Formula & Symmetry & Method & Net moment [μB/atom] \\
\hline
Sr-Pd-In compound Sr2PdIn3 & #8 & r²SCAN & 0.00 \\
Sr-Pd compound Sr2Pd & #62 & r²SCAN & 0.00 \\
C15 CaAl2 & - & r²SCAN & 0.00 \\
TiSe15O32 & #8 & HSE06+D3 & 0.00 \\